Pd6Au5Al (Immm)
functional: r2SCAN
atomic volume: 15.9 Å^3/atom

La2Zn4InGa3 (P-4m2)
functional: r2SCAN
450 nm reflectance: 58 %
550 nm reflectance: 56 %
633 nm reflectance: 58 %
650 nm reflectance: 57 %